DFT results

Cu5Pd (R32, rhombohedral) by SevenNet-l3i5 (machine-learned potential) (remark: without LO-TO splitting) → highest-frequency Γ mode without LO–TO splitting 248 cm^-1
WMoSi2C4 (P3m1), +2% uniaxial strain along [0001], other dimensions held by r2SCAN meta-GGA → mean nearest-neighbour distance 1.938 Å, shortest C–neighbor distance in the first coordination shell 1.893 Å, distance from C to its farthest first-shell neighbor 2.149 Å
Rb3AsSe4 (I-43m, cubic) by HSE06 hybrid DFT → theoretical VBM–CBM gap 2.5 eV
RbScS2O8 (P-3m1) by SevenNet-0 (machine-learned potential) → volume 17 A^3/atom
pyroxene-type BiGaO3 by GGA-PBEsol → volume 14 A^3/atom
MgBeZn2Se4 (P3m1, trigonal) by MS1 → volume 23 A^3/atom
Heusler MnCo2Si (Fm-3m, cubic), (001) in-plane biaxial strain of -0.5% by GGA-PBEsol → lowest zone-center optical phonon frequency (negative if imaginary) 261.5 cm^-1
Pt3Ga (Pm-3m, cubic), with the lattice vectors of Pt3Pb by WC (remark: without LO-TO splitting) → highest-frequency Γ mode without LO–TO splitting 122 cm^-1